Simulation summary

We ran r2SCAN meta-GGA on MgV3O4 (space group P-4m2) and found that its shear modulus is 97 GPa and its Young's modulus is 248 GPa.